DFT results

[sX-LDA] PdFeCl4 (space group I-4, No. 82), uudd state (remark: doubtful): energy relative to the FM-initialized state = 367.9 meV per Fe atom
[DFT (PBEsol)] BaFeO2H (space group P4/mmm, No. 123), up-up-down spin configuration (remark: doubtful): energy relative to the FM-initialized state = -66.14 meV per Fe atom
[DFT (PBEsol)] TaFe (space group Pm-3m, No. 221), uudd state (remark: doubtful): energy relative to the FM-initialized state = 59.62 meV per Fe atom
[rVV10] FePd2Zn (space group I4/mmm, No. 139), uudd state (remark: doubtful): energy relative to the FM-initialized state = 53.74 meV per Fe atom